{"compound": "AlSiS", "space_group": "R-3m, rhombohedral", "system": "temperature: 300", "method": "HSE06+D3", "lattice thermal conductivity along the most conductive direction at 300 K from the Boltzmann transport equation with HSE06 [W/(m·K)]": 40.76, "isotropic average of κl at 300 K in the absence of isotopic disorder (HSE06 Boltzmann transport calculation) [W/(m·K)]": 29.26, "four-phonon scattering fraction for heat-carrying phonons at 300 K (BTE, HSE06) [%]": 7.0, "MFP below which phonons contribute 50% of κ_lat at 300 K (HSE06, BTE) [nm]": 79.2, "HSE06 lattice thermal conductivity in the a direction at 300 K from the phonon BTE [W/(m·K)]": 40.76, "lattice contribution to the thermal conductivity along b at 300 K (Boltzmann transport, HSE06 hybrid functional) [W/(m·K)]": 40.76}
{"compound": "TiCu3CsSe4", "space_group": "P21/m, monoclinic", "method": "hybrid DFT (HSE06)", "calculated bandgap energy [eV]": 2.25}
{"compound": "rock salt BaPo", "method": "hybrid DFT (HSE06)", "calculated bandgap energy [eV]": 2.11}
{"compound": "Pd5MnS", "space_group": "P4/mmm, tetragonal", "method": "DFT (r2SCAN)", "density [g/cm3]": 9.68, "energy relative to competing phases [meV/atom]": 0, "energy of cohesion [eV/atom]": 4.17, "DOS(EF) [per eV per atom]": 0.39}
{"compound": "U2Ga3Al", "space_group": "P-6m2", "method": "DFT (r2SCAN)", "volume [Å^3/atom]": 21.5}
{"compound": "Al6Fe", "space_group": "Cmcm, orthorhombic", "method": "DFT (r2SCAN)", "modulus of rigidity [GPa]": 67, "elastic modulus (E) [GPa]": 169}
{"compound": "VRb2O3", "space_group": "Cmce, orthorhombic", "method": "r2SCAN+U, with HSE06's ε∞", "static dielectric constant": 7.3}
{"compound": "CrGaO3", "space_group": "C2/c, monoclinic", "method": "r2SCAN+U", "magnetization M [μB/atom]": 0.00}